Q: What does r²SCAN+rVV10 give for tetragonal SrTiO3(001) (SrO termination), clean at the outset, carrying 7.4 adsorbed HBr per nm² (1.21 nm² surface cell) (remark: a rebuilt layer, which a real surface needn't reach)?
A: The mean Bader charge of added H bonded to 1 O is 0.58 e and the mean H-O bond length for added H bonded to 1 O is 0.972 Å.

Q: What does r²SCAN+rVV10 give for ZrN(100), initially unterminated, after 9.5 N/nm² were exchanged for 3 F each (0.84 nm² surface cell) (remark: a rebuilt layer, which a real surface needn't reach; its electronic state is in doubt)?
A: The mean Bader charge of added F bonded to 2 Zr is -0.74 e and the mean F-Zr bond length for added F bonded to 2 Zr is 2.111 Å.

Q: What does r²SCAN+rVV10 give for initially bare Rh(111), after adsorbing 5.4 F per nm² (0.75 nm² cell) (remark: r2SCAN+rVV10's magnetism here may be an artefact)?
A: The mean QTAIM charge of added fluorine bonded to 3 neighbouring Rh in an fcc hollow is -0.62 e and the ⟨d(F–Rh)⟩ for added F with 3-fold Rh coordination in an fcc hollow is 2.217 Å.